Calculated properties

Crystal, Case, Functional, ⟨d_NN⟩ [Å], Separation of the outermost nuclei along the surface normal [Å], Minimum distance d_min from a substitution site to any atom in the rest of the slab [Å]
SrScIn, "(100)-oriented film, thickness ≈ 7 Å, indices referred to the ordered cell, Mg substituted for the outermost In", DFT-PBEsol, 3.040, 5.266, 3.013